First-principles data

With DFT (r2SCAN), we obtain for the neutral Mg vacancy (V(Mg)) in MoMgF5 (C2/c) (28 atoms per supercell, pure elements as reference) (remark: not the ground state; doubtful) a defect formation energy of 5.63 eV.
With DFT (r2SCAN), we obtain for a neutral Sc antisite on the Al site (Sc(Al)) (site 2 of 2) in Al2ScYN4 (P2/m) (32 atoms per supercell, pure elements as reference) a defect formation energy of -1.01 eV.
Calculations on a neutral Zr vacancy (site 3 of 3) in Zr10Ga6N (P-31m) (34-atom cell, from the pure elements) with DFT (r2SCAN) yield a defect formation energy of 3.73 eV.
With hybrid DFT (HSE06), we obtain for a neutral Al-on-Y antisite (next to 2 Al and 5 Ga) in Y4Ga3Al (Pmm2) (32-atom cell, from the pure elements) (remark: doubtful: it includes the strain energy of another functional's geometry) a defect formation energy of 1.91 eV.